Within r²SCAN, PdCu₅ (space group P6̄2m) is found to have a bulk elastic modulus of 165 GPa.

Within r²SCAN, Ta₅Nb₃ (space group Im3̄m) is found to have a lowest zone-center optical phonon frequency (negative if imaginary) of 97.66 1/cm.

Within HSE06+D3(BJ), 4H(a)-TaSe₂ is found to have a calculated energy band gap of 0.00 eV. As measured, TaSe2 (2H, P63/mmc) has a band gap of 0 eV (a metal, no gap).

Within r²SCAN, Y₂FeC₂ (space group C2/m) (+1.5% biaxial strain in the (001) plane) is found to have a DOS within ~0.2 eV of E_F of 0.540 states/eV per atom, an electron spin polarization in an energy window around E_F of -3.89 % and a maximum spin magnetic moment on a single atom of 1.359 μ_B.

Within PBEsol, Ni₂PtAl₃ (space group P3m1) is found to have an elastic stiffness coefficient c33 of 334.1 GPa, an elastic stiffness coefficient c44 of 62.25 GPa, a Poisson's ratio (Hill) of 0.317, an aggregate compressional wave velocity V_P of 5.448 km/s, a polycrystalline transverse sound velocity of 2.820 km/s and a Θ_D (elastic) of 396.2 K.

Within RS-DDH, CsNa₂AsSe₄ (space group I4̄2m) is found to have a calculated smallest valence-to-conduction band gap at the same k-point of 2.711 eV.

B19 VPt (+2.4% uniaxial strain along [100]) was studied in r²SCAN, where its calculated energy band gap equals 0.00 eV.

Within HSE06, Y₄Au₄SiGe₃ (space group Cm) (+1.2% biaxial strain in the (010) plane) is found to have an atomic volume of 20.9 Å³ per atom.